Calculated properties

NbAcO₃ in Imma, wavelength: 633, thickness: 200 by PBEsol, from the optical spectrum => plasma frequency ω_p of the free electrons 4.17 eV
Pt₂Mg₃K in P6/mmm by r²SCAN+rVV10, from the optical spectrum => plasma frequency ω_p of the free electrons 5.14 eV
LaSrSi₃ in Cmcm by r²SCAN, from the optical spectrum => plasma frequency ω_p of the free electrons 3.22 eV
Ba2LuIrO6 in Fm-3m by r²SCAN, from the optical spectrum => plasma frequency ω_p of the free electrons 1.89 eV